Calculated properties

TiRu4 in I4/m by DFT-LDA (remark: doubtful: it includes the strain energy of another functional's geometry) => formation energy -0.1 eV per atom